Task: estimate the binary-encounter-Bethe (BEB) theory on Hartree-Fock orbitals with an ωB97M-V threshold result for gaseous AlMe3(NH3) (name: amminetrimethylaluminium) (remark: not checked against measurements).
Answer: total electron-impact ionization cross section at 70 eV 16.0 Å², total electron-impact ionization cross section at 100 eV 15.3 Å², total electron-impact ionization cross section at 200 eV 11.8 Å², total electron-impact ionization cross section at 500 eV 6.76 Å² and total electron-impact ionization cross section at 1000 eV 4.06 Å²